DFT results

Nb2Ru3Sn (Cmmm)
functional: DFT (r2SCAN)
ε′(633 nm): 22
ε″(633 nm): 36

Hf2Ti (Pnma)
functional: DFT (r2SCAN)
ε′(633 nm): -0.41
ε″(633 nm): 27

C5MoTi4 (R-3m)
functional: DFT (r2SCAN)
ε′(633 nm): 8.6
ε″(633 nm): 14

La3Ni4P4 (Immm)
functional: DFT (r2SCAN)
ε′(633 nm): 3.3
ε″(633 nm): 13

AgSc2Sn (Fm-3m)
functional: DFT (r2SCAN)
ε′(633 nm): -0.42
ε″(633 nm): 15

CSe5Zr4 (C2/m)
functional: DFT (r2SCAN)
ε′(633 nm): 12
ε″(633 nm): 9.5

Hf3ZrPd2 (P4mm)
functional: DFT (r2SCAN)
ε′(633 nm): -2.5
ε″(633 nm): 31

Y2Zn3Ga5 (Ibam)
functional: DFT (r2SCAN)
ε′(633 nm): 2.4
ε″(633 nm): 29

B4FeSc (Pbam)
functional: DFT (r2SCAN)
ε′(633 nm): 5.2
ε″(633 nm): 17

MnNi2Zn (Fm-3m)
functional: DFT (r2SCAN)
ε′(633 nm): -3.8
ε″(633 nm): 15

Ga8Y3Zn3 (Immm)
functional: DFT (r2SCAN)
ε′(633 nm): -0.93
ε″(633 nm): 28

Bi8La4Ni3 (P-4m2)
functional: r2SCAN+rVV10
ε′(633 nm): 1.5
ε″(633 nm): 10